Calculated properties

* SnPtTe4 [C2/m]: r2SCAN (remark: doubtful: it includes the strain energy of another functional's geometry) enthalpy of formation -0.24 eV per atom
* InAl2 [P-3m1, trigonal]: PET-MAD-S 1.6 (machine-learned potential) enthalpy of formation 0.15 eV per atom
* Zr2Al [I4/mcm, tetragonal]: LDA (remark: doubtful: it includes the strain energy of another functional's geometry) enthalpy of formation -0.30 eV per atom
* Pb2HfTiO6 [P4mm, tetragonal]: SevenNet-l3i5 (machine-learned potential) enthalpy of formation -2.44 eV per atom
* K2WBr6 [Fm-3m]: PBEsol (remark: doubtful: it includes the strain energy of another functional's geometry) enthalpy of formation -1.14 eV per atom; vs experimental value: K2WBr6 (phase not stated): formation enthalpy = -1085 kJ/mol (single crystal, 298 K)
* KNaAg4S3 [Cm, monoclinic]: r2SCAN enthalpy of formation -0.56 eV per atom
* TaNbAsP [Imm2, orthorhombic]: PBE (remark: doubtful: it includes the strain energy of another functional's geometry) enthalpy of formation -0.77 eV per atom
* Al2Cl3F3 [Fmmm]: vdW-DF-cx (remark: doubtful: it includes the strain energy of another functional's geometry) enthalpy of formation -2.36 eV per atom
* InAlN2 [Cm]: LDA (remark: doubtful: it includes the strain energy of another functional's geometry) enthalpy of formation -0.86 eV per atom
* PdSe2 [Pa-3]: SevenNet-0 (machine-learned potential) enthalpy of formation -0.28 eV per atom
* Pb4TeSe3, sheet: PBE enthalpy of formation -0.43 eV per atom
* LuNbS6 [Pm]: vdW-DF-cx (remark: doubtful: it includes the strain energy of another functional's geometry) enthalpy of formation -1.23 eV per atom